Computed values

compound & space group & theory & remark & highest-frequency Γ mode without LO–TO splitting [cm^-1] \\
\hline
Ti4Fe5Ga & P4/mmm & PBEsol & without LO-TO splitting & 390 \\
SnBe2GeP4 & I-4, No. 82 & PBEsol & without LO-TO splitting & 615 \\
SrSiAs2O8 & C2/m, No. 12 & SevenNet-l3i5+D3(BJ) (machine-learned potential) & without LO-TO splitting & 914 \\
In4S3Se3 & Pm, No. 6 & rVV10 & without LO-TO splitting & 321 \\
Al4Rh5Zr & P4/mmm, No. 123 & SevenNet-0 (machine-learned potential) & without LO-TO splitting & 370 \\
PtSbAs & P213, No. 198 & PBEsol & without LO-TO splitting & 239 \\
Ga2IrBa & R-3m, No. 166 & PBEsol & without LO-TO splitting & 203 \\
Ag5F3Br2 & C2/m, No. 12 & r²SCAN & without LO-TO splitting & 243 \\